Calculated properties

Q: What does PBEsol ΔSCF on r²SCAN+rVV10 geometries give for a surface Mo atom (bonded to 10 Mo, and to Si of the adsorbate; 0.1 Å above the adsorbate-free surface's top heavy atom) beside the adsorbed product of the step SiH2Cl2 → SiH2Cl* + Cl* on uncovered (110) face of molybdenum (coverage 0.89 per nm²) (remark: its lab check passed, but had no case like this; the product may have lower forms)?
A: The Mo 3d5/2 BE (vs. E_F, one-point calibration to experiment) is 227.64 eV and the Mo 3d5/2 binding energy shift relative to the substrate peak is -0.25 eV.